First-principles data

Within r²SCAN and HSE06, SrCaCuO3 [Imm2, no. 44] is found to have a largest shear thickness coupling k2 of 1.3 %, a largest clamped film e31f of 0.51 C/m² and a largest harvesting figure of 2.2 GPa.
Within PBEsol+U, V3MoO6 [R3] is found to have a largest shear thickness coupling k2 of 2.2 %, a largest clamped film e31f of 0.95 C/m² and a largest harvesting figure of 6.0 GPa.